[rVV10] LuAlBr4Cl2 [C2]: B_0 = 19 GPa
[GGA-PBEsol] Li₂ZnGeTe₄ [I4̄2m, #121]: B_0 = 31 GPa
[GGA-PBEsol] Cs2RbRhCl6 [Fm-3m]: B_0 = 21 GPa
[GGA-PBEsol] MgHg₂Se₃ [P6₃mc, #186]: B_0 = 49 GPa
[GGA-PBEsol] Ba₃Mg₃Pd₃ZnCd₂ [Cm, #8]: B_0 = 38 GPa
[HSE] MgSc₂In [Pmmm, #47]: B_0 = 62 GPa
[PET-OMat-S+D3(BJ) (machine-learned potential)] ordered In₁.₅Ga₀.₅BSb₃ [P3m1, #156]: B_0 = 50 GPa
[HSE] Ta₄Re [R3̄m, #166]: B_0 = 238 GPa
[PET-OMAD-S (machine-learned potential)] Pb2HgSnSe4 [P2/m]: B_0 = 53 GPa
[GGA-PBEsol] Ga₅AlPAs₅ [P3m1, #156]: B_0 = 72 GPa
[GFN1-xTB (tight binding)] ordered Ga₀.₂₅Al₀.₇₅As₀.₂₅P₀.₅Sb₀.₂₅ [Cm, #8]: B_0 = 68 GPa
[MACE-MPA-0 (machine-learned potential)] LaY₂Tl₃S₃TeSe₂ [Cm, #8]: B_0 = 33 GPa
[MACE-MPA-0 (machine-learned potential)] Pt₂CuZn [Pmmm, #47]: B_0 = 173 GPa
[PET-MAD-S 1.6 (machine-learned potential)] Ti6Ga2BC [Fm-3m]: B_0 = 144 GPa
[GGA-PBEsol] ScNiPdIn [F4̄3m, #216]: B_0 = 135 GPa
[PET-OMat-S (machine-learned potential)] Mg₂PbSiBi₄ [I4̄, #82]: B_0 = 30 GPa
[PET-OMat-S (machine-learned potential)] Cu₂MnSiS₃Te [Cm, #8] (remark: not the ground state): B_0 = 67 GPa
[GGA-PBEsol] ordered SrCaSi₀.₅Ge₀.₅O₄ [C2, #5]: B_0 = 93 GPa
[GGA-PBEsol] Ag₃In₃TeSe₅ [Cm, #8]: B_0 = 68 GPa
[GGA-PBEsol] Pd₅AuCu₂ [I4/mmm, #139]: B_0 = 191 GPa
[GGA-PBEsol] CoNi₂Al₃ [P4/mmm, #123]: B_0 = 179 GPa
[PET-OMat-S (machine-learned potential)] Ca2Mn4N2AsP [Amm2] (remark: not the ground state): B_0 = 134 GPa
[PET-MAD-S 1.6 (machine-learned potential)] Al3GaSnAs2Se [Cm]: B_0 = 58 GPa
[SevenNet-l3i5 (machine-learned potential)] CoNi₂CuAl₄ [Pmmm, #47]: B_0 = 158 GPa